First-principles data

rVV10+U predicts that YBiAl₂O₆ (I-42m, tetragonal) (remark: doubtful) has a direction-averaged hole mass mh (harmonic mean) of 1.579 m_e. r2SCAN gives Pd4GeSi (P-6m2) a D_calc of 10.01 g/cm3, a mean nearest-neighbour (NN) spacing of 2.553 Å, an a-axis length of 4.224 Å, a lattice parameter c of 5.648 Å and an average distance from the Pd site to its first coordination shell of 2.774 Å. MACE-MPA-0 (machine-learned potential) gives NaLiNb2O6 (Cmmm) (remark: without LO-TO splitting) a top zone-centre optical mode of 855 1/cm. PBEsol predicts that MnS (P6₃/mmc, hexagonal) (remark: not the ground state) has a mean Fermi velocity ⟨vF⟩ of 3.797 10⁵ m/s and a spin polarization near the Fermi level of -20.85 %.